## orthorhombic Mn2Ni10AlGa3 in Amm2, #38
r²SCAN results
remark: doubtful: it includes the strain energy of another functional's geometry
excess enthalpy over a mechanical mixture of I4/mmm MnNi5Ga2 and I4/mmm MnNi5Al2: -1.204 meV/atom